First-principles data

r²SCAN run on F-43m phase of InP with Ge-for-P substitution at 6.25% of the P positions (doping level 1.2×10²¹ cm⁻³), non-SOC calculation, ordered array of charge-neutral dopants, undoped r2SCAN+rVV10 cell parameters (remark: not checked against measurements) finished: shift on doping of the lowest level into which the valence band edge splits = -0.583 eV, spectral weight of the lowest level into which the valence band edge splits = 14 %, shift on doping of the second-lowest level into which the valence band edge splits = 0.271 eV, spectral weight of the second-lowest level into which the valence band edge splits = 84 %
ωB97M-V/SMD//B3LYP-D4 run on aqueous cleavage of the Si-Si bond of SiH(OH)-SiH2 in the ring SiH(OH)(SiH2)4 (a cluster model of amorphous silicon) by water, 3 additional explicit water molecules, pure water, direct pathway without an adduct (remark: this method missed its lab check) finished: Gibbs energy barrier at 25 °C (largest rise from the reactants or any minimum reached first) = 85.5 kJ/mol, log10 of the Eyring rate per bond in s⁻¹ (25 °C, in pure water) = -2.2
ωB97M-V/SMD//B3LYP-D4 with 12 explicit outer waters run on monoanion [Co(SO₄)(OH)(H₂O)₄]⁻ in water solution, octahedral, quartet, ligand bound by 1 sulfuryl O; ligand, in any protonation state: sulfate finished: total intrinsic atomic orbital charge on the outer waters = -0.20 e
transition-state theory on r²SCAN+rVV10 run on amorphous Si₃N₄ with 4.3×10¹⁴ cm⁻² NH₂ and 4.3×10¹⁴ cm⁻² NH, reaction N-[C4H8O]* + Hf(MeCp)2Me(OMe) → N-Hf(MeCp)2(OMe)* + [C4H8O]Me* (Hf(MeCp)2Me(OMe) = methoxo(methyl)bis(methylcyclopentadienyl)hafnium) at a full inhibitor layer of butanal (bound by butanal → C4H8O*; 0.9 per nm²), cell footprint 1.16 nm², gas pressure set to 10 Pa (remark: not checked against measurements; a structure isn't fully relaxed; from a constrained structure, not a true saddle; its edge-sharing tetrahedra may be unusually reactive; one patch of a glass that a learned potential made; the final products' energy is unknown; the slab has a lower form; with estimated vibrations) finished: log10 of the net rate per site in s⁻¹, ignoring competing reactions (150 °C) = -45.7, log10 of the net rate per site in s⁻¹, ignoring competing reactions (250 °C) = -37.8, log10 of the net rate per site in s⁻¹, ignoring competing reactions (350 °C) = -32.4
rev-vdW-DF2 on r²SCAN+rVV10 geometries run on one Fe atom on free-standing monolayer 1H-WS2 with one S vacancy in the upper face (remark: not checked against measurements) finished: barrier to pass through the sheet from where it lands (from above) = 3.78 eV, barrier to pass through the sheet from where it lands (from below) = 1.95 eV
GGA-PBEsol run on B-doped wurtzite Al₀.₆₇Sc₀.₃₃N with B on 16.7% of cation sites, (0001) thin film under -1% biaxial strain, one quasirandom Al₂₄Sc₁₆B₈N₄₈ supercell, monodomain state (remark: the same calculation in r2SCAN+rVV10 missed its lab check) finished: piezoelectric constant d33,f of a clamped film (along its normal) = 11.26 pm/V
optB88-vdW//rev-vdW-DF2 run on reaction H2O* + O* → 2 OH* on Si-terminated C49-TiSi2(021) (axes a < c < b) (remark: not checked against measurements) finished: reaction energy (each species adsorbed separately) = -0.90 eV
a collision-limit estimate on PBE0-D3(BJ) run on gas-phase reaction SnMe3(OPh) → SnMe3 + OPh (remark: not checked against measurements) finished: log10 of an upper bound on the high-pressure rate constant in s⁻¹ (200 °C) = -11.8, log10 of an upper bound on the high-pressure rate constant in s⁻¹ (300 °C) = -6.4, log10 of an upper bound on the high-pressure rate constant in s⁻¹ (400 °C) = -2.7
harmonic transition-state theory on RPBE//rev-vdW-DF2 run on the reaction Ti(N(CH3)2)2Cl* → Ti(N(CH3)2)Cl* + N(CH3)2* on Al-terminated Al3Ti(110) finished: log10 of the forward rate constant in s⁻¹ (200 °C) = 5.3, log10 of the forward rate constant in s⁻¹ (300 °C) = 6.6, log10 of the forward rate constant in s⁻¹ (400 °C) = 7.6
HSE06 ΔSCF on r²SCAN geometries run on amorphous indium gallium zinc oxide with an atomic ratio of In:Ga:Zn = 1:3:2, O atom (neighbours Zn at 1.98 Å (which has 4 O), Ga at 2.04 Å (5 O), In at 2.20 Å (5 O), Zn at 2.20 Å (5 O); 2.57 Å from the defect) at interstitial H (charge -1; as H on metal; nearest metals Zn at 1.8 Å, In at 1.8 Å, Ga at 2.6 Å, Zn at 2.9 Å and Zn at 3.0 Å) (remark: not checked against measurements; a learned potential made the glass; usually not the lowest form at this charge; without the cell's charged background, about 0.2 eV higher per unit of positive charge) finished: core-level O 1s binding-energy shift (relative to its element's mean in the defect-free film) = -1.14 eV
rev-vdW-DF2 run on reaction Co(iPr-dad)* → Co(CH3CH(CH3)NCHCNCH(CH3)CH3)* + H* on Co/Si-terminated CoSi(100), iPr-dad: 1,4-diisopropyl-1,4-diazabutadiene (remark: this method puts whole depositions too far uphill) finished: reaction energy (each species adsorbed separately) = -0.04 eV
LAK + Landauer transport run on fcc Rh(111) / D022 Al3Nb(112) junction, written bottom/top, 13:3 surface unit cells matched, mismatch strain up to 2.4%, each crystal twisted by 21° from the previous one (close-packed rows) (remark: the same calculation in r2SCAN missed its lab check on sharp joins of pure metals; an idealized interface; sensitive to the cell, as the crystal has few channels) finished: specific resistance = 10.1 fΩ m², mean electron reflection probability (incident from the lower Rh) = 97.1 %, mean electron reflection probability (incident from the upper Al3Nb) = 30.2 %, Landauer conductance per area = 0.06334 ×10¹⁵ S/m²